First-principles data

Calculations on LaTa2Ru3 in P4/mmm with PET-OMAD-S (machine-learned potential) (remark: without LO-TO splitting) yield a highest optical phonon frequency at Γ of 219 cm⁻¹.